Computed values

Within PBEsol, orthorhombic YTaN2O in Fmm2, no. 42 is found to have an electron effective mass of 0.43 m₀.
Within optB88-vdW, Fr2AgBiCl6 in Fm-3m is found to have an electron effective mass of 0.37 m₀.